{"compound": "Na2Mn2Br7", "space_group": "C2/m", "method": "r2SCAN+U+rVV10", "total magnetic moment per atom [μ_B/atom]": 0.82}
{"compound": "Ta4FeC2", "space_group": "Cmcm", "method": "r²SCAN", "total magnetic moment per atom [μ_B/atom]": 0.20}
{"compound": "Fe5Al", "space_group": "Cmmm", "method": "r²SCAN", "total magnetic moment per atom [μ_B/atom]": 2.11}
{"compound": "K3ReF8", "space_group": "P6_3mc", "method": "r²SCAN", "total magnetic moment per atom [μ_B/atom]": 0.00}